First-principles data

We ran LAK on r2SCAN geometries on a Zn atom (bonded to 4 O; 3.16 Å from the defect) at an O vacancy with one H 4.1 Å away (charge +1; as H on metal; the missing O was bonded to 2 Ga and 1 Zn; the metals nearest to the vacant site are Zn at 2.0 Å, Ga at 2.5 Å, Ga at 3.3 Å, In at 3.6 Å and In at 3.7 Å) in InGaZnO4 (amorphous, low density, 4.75 g/cm³) (remark: such values missed their lab check; a learned potential made the glass; includes a lasting rearrangement of the glass; the sign means little, as η is near 1) and found that its ⁶⁷Zn NQCC (C_Q) is -15.7 MHz. We ran rev-vdW-DF2 on CH3CH(CH3)OH(ad) → CH3CH(CH2)OH(ad) + H(ad) on Cp/Mo(110) (Cp precoverage 2.3 × 10¹⁴ cm⁻²) (surface cell area 1.75 nm²) (remark: this method missed its lab check on clean surfaces' barriers) and found that its transition-state energy relative to the adsorbed reactant is 0.74 eV. When atomic I on CH2CHCH2-precovered (3.4 nm⁻²) Co/Si-terminated CoSi(100) (surface cell area 1.17 nm²) is calculated with rev-vdW-DF2 (remark: this method missed its lab check on clean surfaces), the adsorption energy (negative values indicate binding) is -2.72 eV and the adsorption energy penalty vs. the clean surface (positive = weaker binding) is -0.02 eV. We ran binary-encounter-Bethe (BEB) theory on Hartree-Fock orbitals with an ωB97M-V threshold on gaseous Sc(OH)(OiPr)2 (name: hydroxodiisopropoxoscandium) (remark: not checked against measurements) and found that its peak electron-impact TICS is 23.8 Å² and its electron energy at the ionization cross section maximum is 82 eV. When 6L WS2 stacked AbA CaC AbA CaC AbA BcB (atomic planes listed from the bottom, A/B/C for anions and a/b/c for cations) is calculated with r2SCAN+rVV10 (remark: not checked against measurements), the change in average atomic-site electrostatic potential from layer 1 to layer 2 (numbered from the bottom up) is 60.2 mV, the sheet density of electrons donated by layer 1 to layer 2 above is -1.77 ×10¹² cm⁻², the change in average atomic-site electrostatic potential from layer 2 to layer 3 (numbered from the bottom up) is -53.9 mV, the sheet density of electrons donated by layer 2 to layer 3 above is 1.73 ×10¹² cm⁻², the change in average atomic-site electrostatic potential from layer 3 to layer 4 (numbered from the bottom up) is 54.5 mV and the sheet density of electrons donated by layer 3 to layer 4 above is -1.74 ×10¹² cm⁻². We ran DFT-r2SCAN on interstitial H in amorphous In-Sn-Zn oxide (In:Sn:Zn = 4:1:1) (remark: a learned potential made the glass; not checked against measurements; the RPA puts such levels lower in energy) and found that its site-to-site spread (1σ) in the (+1/-1) defect level with only the hydride included in charge state -1 is 0.21 eV. When Ru_i in amorphous As2Se3 (charge state +1, ground-state site in each structural model, averaged over models) is calculated with DFT-r2SCAN (remark: this method missed its lab check; a learned potential made the glass; the guest binds to a flaw of the glass in some cells), the dNN of Ru is 2.38 angstrom. When a Zn atom (bonded to 4 O at 1.86 to 2.00 Å) in gallium zinc oxide (amorphous, 1 Ga per 1 Zn) (non-defective cell, melt-quench realization 4) is calculated with HSE06 on r2SCAN geometries (remark: such values missed their lab check; a learned potential made the glass), the ⁶⁷Zn NQCC (C_Q) is -14.6 MHz. We ran DFT-r2SCAN on a substitutional H on an O site in amorphous indium scandium oxide (In/Sc = 5/1) (q = +1, H–In = 1.88 Å, H–Sc = 2.28 Å, nearest O at 2.69 Å from H) (remark: a learned potential made the glass; this method's wavenumbers just missed their lab check) and found that its maximum harmonic vibrational wavenumber of H is 1334 cm⁻¹ and its net Bader charge of H is -0.53 e. We ran r2SCAN-D4/SMD//B3LYP-D4 on the aqueous cleavage of the Si-O bond of Si(CH2NH2)(OH)2-OSiH3 (a cluster model of a low-k film or a silane's monolayer) by HF with H3O⁺ (associative reaction path, 1 M etchant as a preformed complex, 3 added explicit waters) (remark: this method missed its lab check) and found that its relative Gibbs energy of the pre-reactive complex (25 °C, separated reactants as zero) is -51.2 kJ/mol, its relative Gibbs energy of TS1 (Si-F formation, 25 °C, separated reactants taken as zero) is -29.5 kJ/mol, its G(first intermediate, adduct) − G(separated reactants) at 25 °C is -46.2 kJ/mol, its Gibbs energy ΔG of the 2nd intermediate (addition complex) relative to the infinitely separated reactants at 25 °C is -36.2 kJ/mol, its relative Gibbs energy of TS3 (Si-O scission, 25 °C, separated reactants = 0) is -34.4 kJ/mol and its Gibbs free energy change from the separated reactants to the product complex at 25 °C is -60.3 kJ/mol. When a Si dangling bond (backed by three O) with P in place of the Si (charge 0; 4.3 Å into the amorphous SiO2 from the interface; nearest its centre are P at 0.0 Å, O at 1.6 Å and O at 1.6 Å) in a stack of SiO2 on (110) silicon is calculated with PBEsol on HSE06 geometries (remark: atoms' shifts narrowly missed their lab check; one small model of the interface), the initial-state O 1s BE shift due to the defect for the atom with the lower of 2 distinct values 3.7 Å from its center is -0.04 eV, the defect-induced O 1s core-level binding energy shift (initial-state approximation, single atom at 3.7 Å from the defect centre, higher-valued of 2 groups there) is 0.02 eV, the initial-state O 1s BE shift due to the defect for the atom with the lower of 2 distinct values 3.8 Å from its center is 0.00 eV, the defect-induced O 1s core-level binding energy shift (initial-state approximation, single atom at 3.8 Å from the defect centre, higher-valued of 2 groups there) is 0.09 eV, the change in initial-state O 1s binding energy caused by the defect at one atom 4.0 Å from its centre is 0.01 eV and the mean initial-state O 1s core-level shift (CLS) in binding energy due to the defect for 3 atoms at 4.1 Å from its centre is -0.01 eV. We ran DD-r2SCAN on C on Si's site next to C on Si's site in beta-Si3N4 (P63/m) (in its lowest form at each charge) (remark: the pair may not be bound; not checked against measurements) and found that its relaxation volume in charge state 0 is -9.7 Å³, its slope of the defect formation energy versus biaxial strain in the (001) plane (tensile positive) for charge state 0 is 194 meV/%, its strain derivative of the defect formation energy for uniaxial stress along [100] (tensile strain positive), charge state 0, minimum over defect orientations is 12 meV/% and its dE_f/dε for uniaxial stress ∥ [100] (ε > 0 in tension, q = 0, max. over orientations) is 127 meV/%. We ran B3LYP-D4/C-PCM with no outer waters on [V(C6H4O2)(H2O)4]⁺(aq) (octahedral, triplet, ligand bound by 2 phenolic O; ligand, in any protonation state: catecholate) and found that its highest ν_harm is 3820 cm⁻¹. When the Sr_{Hf} defect in HfZrO4 (Pc, no. 7) (net magnetization 1 μB (q = -1), 0 μB (q = -2)) is calculated with DFT-HSE06 (remark: one charge is never the lowest (negative U); from an extrapolated curve; such values missed their lab check), the ΔE_rel at q = -1, initial geometry q = -2 is 1.24 eV and the Huang–Rhys factor S for relaxation in charge state -1 from the geometry of charge state -2 is 34. When the (Ti_{Hf}–N_{i}) defect complex in monoclinic HfO2 (net magnetization 0 μB (q = +3), 1 μB (q = +2), metastable geometry for q = +3) is calculated with DD-r2SCAN, the generalised configuration coordinate offset ΔQ between the +3 and +2 charge states is 2.54 amu^½ Å and the maximum ionic displacement between the +3 and +2 charge states is 0.14 angstrom. When Ru at the Σ3 (112)[1-10] symmetric tilt grain boundary in fcc Ir (one solute atom per 0.72 nm²) is calculated with DFT-r2SCAN (remark: not checked against measurements), the surface segregation energy from a substitutional site in bulk Ir, solute at its most stable site on either fracture surface (negative if bound) is -0.05 eV. When the (Ti_{Si}–O_{i}) defect complex in 4H-SiC (minimum-energy configuration at every charge state) is calculated with DD-r2SCAN (remark: not checked against measurements), the minimum eigenvalue of the elastic dipole tensor P(q = -2), electron chemical potential at the VBM (positive for a defect that expands the host) is 19.0 eV, the elastic dipole tensor, middle principal component, q = -2, EF at VBM, positive if the defect expands the lattice is 20.2 eV and the highest principal component of the elastic dipole tensor, P_max (charge state -2, Fermi level at the valence band maximum, positive for expansion of the host) is 26.6 eV. When the aqueous oxidation of the Ge-Si bond of Ge(SiH3)(OH)2-SiH3 (a cluster model of SiGe) by H2O2 (no further explicit waters, etchant at 1 mol/L, an alternative to the lowest path found, multistep oxidation) is calculated with r2SCAN-D4/SMD//B3LYP-D4 (remark: this method missed its lab check; ωB97M-V's barriers for Ge and SiGe are far above those from measured etch rates), the largest free energy barrier at 25 °C measured from the reactants or any preceding minimum is 110.7 kJ/mol. When a bilayer of GaSe-type Ga2SSe (S-Ga-Ga-Se from the bottom) on GaSe in AbbA BaaB stacking (atomic planes listed from the bottom, A/B/C for anions, layers strained to share one in-plane unit cell) is calculated with DFT (LDA) (remark: not checked against measurements), the valence-band maximum (VBM) vs. vacuum above the slab is -5.590 eV and the E_CBM w.r.t. the vacuum above the top surface is -3.974 eV. We ran LAK on r2SCAN geometries on an In atom (bonded to 6 O; 2.30 Å from the defect) at an O vacancy with one H 4.2 Å away (charge +1; as H on metal; the missing O was bonded to 3 In and 1 Zn; the metals nearest to the vacant site are In at 2.0 Å, In at 2.3 Å, In at 2.5 Å, Zn at 2.6 Å and Zn at 2.6 Å) in indium zinc oxide (amorphous, 1 In per 1 Zn) (remark: such values missed their lab check, which had only other elements; a learned potential made the glass; the sign means little, as η is near 1) and found that its ¹¹⁵In C_Q is 151 MHz. We ran DFT-r2SCAN on the (Sb_{Ge}–Si_{Ge}) defect complex in diamond-cubic Ge (Fd-3m, no. 227) (at the measured lattice, charge +1, C3v symmetry, local vibrational mode: the 2nd highest of 2, mainly a stretch of Sb-Si) and found that its harmonic wavenumber is 356 cm⁻¹, its harmonic vibrational frequency (64-site supercell, single k-point) is 358 cm⁻¹ and its ω_harm (defect ²⁸Si → ³⁰Si) is 346 cm⁻¹. When Si2Cl6 adsorbed on Si-terminated C54-TiSi2(111) precovered with 8.8 Cl per nm² (1.36 nm² cell) is calculated with RPBE//rev-vdW-DF2 (remark: the same calculation in rev-vdW-DF2 missed its lab check on clean surfaces; the surface itself rearranges; the layer rearranges into a lower form than its reference; the layer has a lower arrangement that the search missed; the search may have missed a lower arrangement of the layer; may include a further rebuilding of the surface), the adsorption energy (negative values indicate binding) is 0.38 eV and the adsorption energy penalty vs. the clean surface (positive = weaker binding) is 0.00 eV. We ran r2SCAN ΔSCF on r2SCAN+rVV10 geometries on a Mo atom (in Cl2Mo; bonded to 2 Cl, and to 3 Ta of the surface) of reacted MoCl5 (split into Cl2Mo (on Ta) and 3 × Cl (on Ta)) on bare θ-TaN(0001), ending in Ta (coverage 1.12 per nm²) (remark: its lab check passed, but had no case like this; the surface is metastable, as it has a lower form; its calibration, in a metal, may not carry over; other products may be lower; less sure for a transition metal in a compound) and found that its Mo 3d5/2 BE (vs. EF, one-point calibration to experiment) is 227.26 eV. We ran PBEsol ΔSCF on r2SCAN+rVV10 geometries on an O atom (bonded to H and S) of intact adsorbed MeSO3H on clean W(110) (0.88 nm⁻² coverage) (remark: its lab check passed, but had no case like this; at best metastable, as a reacted form is lower) and found that its O 1s BE (vs. EF, one-point calibration to experiment) is 533.17 eV. We ran rev-vdW-DF2 on solid Ni(C14H20Si2) (C14H20Si2 has SMILES C[Si](C)(c1ccc[cH-]1)[Si](C)(C)[c-]1cccc1) (molecular solid, P21/c, 8 f.u. per primitive cell) (remark: this method missed its lab check on differences between like compounds; this functional's sublimation energies depend on the pseudopotentials) and found that its sublimation energy at 0 K without ZPE is 112.4 kJ/mol, its subl. enthalpy (298 K, ΔE_static − 2RT approximation) is 107.4 kJ/mol, its cohesive energy of the crystal relative to unrelaxed molecules is 114.4 kJ/mol and its energy of the gas-phase optimised molecule relative to the isolated molecule in its crystal conformation is -2.1 kJ/mol. When a Br atom (bonded to Si) of intact adsorbed SiBr4 on Ru(0001), with a quarter layer of O in hcp hollows (2×2) (coverage 0.99 per nm²) is calculated with RPBE ΔSCF on r2SCAN+rVV10 geometries (remark: not checked against measurements; at best metastable, as a reacted form is lower), the BE(Br 3d5/2) + Φ(adsorbate-free surface) − BE(Br 3d5/2, Br bonded to Si in SiBr4 gas) is -2.05 eV. We ran ωB97X-D3(BJ) on the post-reaction complex of the ligand exchange WH(O)2Cl + AlH3 → WH2(O)2 + AlH2Cl in the gas phase (multiplicity = 1) and found that its scissile W–Cl bond distance is 2.40 angstrom, its W–Cl Mayer BO (bond cleaved in the reaction) is 0.71, its scissile Al–H bond distance is 3.91 angstrom, its Al–H Mayer BO (bond cleaved in the reaction) is 0.00, its W–H distance (bond formed in the reaction) is 1.71 angstrom and its Mayer bond order of the W–H bond formed in the reaction is 0.93. We ran PW6B95-D3(BJ)//ωB97X-D3(BJ) on the gas-phase ligand exchange Pt(CH3)2(cod) + AlI3 → Pt(CH3)(cod)I + Al(CH3)I2 (cod: 1,5-cyclooctadiene) (remark: not checked against measurements) and found that its ΔHr(T = 298 K) is -25.3 kJ/mol. We ran r2SCAN ΔSCF on r2SCAN+rVV10 geometries on an F atom (bonded to B; one of 3 alike) of intact adsorbed BF3 on OH-terminated anatase TiO2(001) (4.7 terminal OH nm⁻²) (0.78 nm⁻² coverage) (remark: not checked against measurements; the real surface's full reconstruction is left out) and found that its ΔBE(F 1s) vs. F bonded to B in BF3(g) is -3.72 eV, its F 1s binding-energy shift excluding final-state relaxation, relative to F bound to B in gaseous BF3 is -1.99 eV and its final-state component ΔE_final of the F 1s shift from F bonded to B in BF3 gas is -1.73 eV. When vacancy-assisted Ta migration in ZrB2 (P6/mmm, no. 191) (on the Zr sublattice, in a pair with one Zr vacancy) is calculated with PBEsol on r2SCAN geometries (remark: the same calculation in r2SCAN missed its lab check; may not be converged with the cell's size), the activation energy of diffusion at a fixed vacancy concentration is 6.75 eV. When the breaking of the Si-N bond by H2PO4⁻(aq) in SiN_x modeled as the cluster Si(NHSiH3)2(NH2)-NH2 (with 3 extra explicit water molecules and 1 M etchant, via an associative route) is calculated with r2SCAN-D4/SMD//B3LYP-D4 (remark: this method missed its lab check; the change with temperature is unreliable; ωB97M-V's Si-N barriers are far below those from measured etch rates), the log10 of the per-bond transition state theory rate in s⁻¹ at 80 °C in 1 M etchant is 6.7 and the log10 of the per-bond transition state theory rate in s⁻¹ at 160 °C in 1 M etchant is 6.1. We ran r2SCAN+rVV10 on rev-vdW-DF2 geometries on an ordered monolayer of the alcohol C8H18O (R-OH → RO* + ½ H2, R = octyl) on bare Cu(100) (4.51 molecules per nm², 2 per cell) (remark: this kind of calculation missed its lab check; such changes were mostly too negative) and found that its work function difference (coated minus uncoated) is -1.54 eV.